DFT results

At the transition-state theory on HSE06-D3(BJ)//r²SCAN+rVV10 level, the reaction O-H* + MoOCl4 → O-MoOCl3* + HCl on α-cristobalite SiO2(101) with 4.9 single silanols per nm² (1.63 nm² cell, gas at 10 Pa) (remark: not checked against measurements) shows an Ea,des of the gaseous product at 250 °C (Arrhenius) of 0.39 eV and a log10 of the desorption rate constant of the gaseous product in s⁻¹ at 250 °C of 12.2.
According to DFT (r2SCAN), a Ga atom (bonded to 5 O at 1.87 to 2.18 Å) in amorphous Ga-Zn oxide (Ga:Zn = 2:1) (defect-free, quenched sample 2) (remark: such values missed their lab check; a learned potential made the glass; the sign means little, as η is near 1) has a ⁷¹Ga quadrupolar coupling constant C_Q of 13.7 MHz and a ηQ of 0.94.